DFT results

According to HISS, near-interfacial V_O defect with one H atom added, a-Al₂O₃ on a-InGaZnO₄ (1.2 Å into the a-Al₂O₃ from interface 1) (remark: one site in one model; one charge is only metastable; the glass itself may hold the carrier; the passivant doesn't stay bonded at the defect; includes a wider rearrangement of the stack; the same calculation in HSE06 missed its lab check) has a thermodynamic transition level ε(+3/+1) relative to the valence band maximum of amorphous InGaZnO₄ of 3.73 eV.
According to DFT-r2SCAN, carbon substituting for oxygen near the interface of amorphous SiO₂ on amorphous InGaZnO₄, model 2 (6.6 Å into the a-InGaZnO₄ from interface 1) (remark: one site in one model; a metastable level in HSE06; the glass itself may hold the carrier; includes a wider rearrangement of the stack; an unsure charge correction; the same calculation in HSE06 missed its lab check) has a thermodynamic transition level ε(+3/+2) relative to the valence band maximum of amorphous InGaZnO₄ of 0.86 eV.
According to TASK, Si_Hf near the a-HfO₂/a-InGaZnO₄ interface (2.5 Å deep in the a-HfO₂ layer measured from interface 2, bonded to 6 O) (remark: one site in one model; the glass itself may hold the carrier; includes a wider rearrangement of the stack; the same calculation in HSE06 missed its lab check) has a thermodynamic transition level ε(+2/0) relative to the valence band maximum of amorphous InGaZnO₄ of 0.41 eV.